{"compound": "Ga1 In2 Sb3", "space_group": "P3m1", "method": "PET-OMat-S (machine-learned potential)", "c44 [GPa]": 16.51}
{"compound": "As1 Fe1 O6 Sn1 Sr1", "space_group": "R3", "method": "PET-OMat-S (machine-learned potential)", "c44 [GPa]": 37.21}
{"compound": "Ge1 La1 O8 Si1 Ta1", "space_group": "I4̄m2", "method": "SevenNet-0 (machine-learned potential)", "c44 [GPa]": 5.97, "ν_VRH": 0.411}
{"compound": "In3Ga2AlAs6", "space_group": "P3m1", "method": "PET-OMat-S (machine-learned potential)", "c44 [GPa]": 25.33}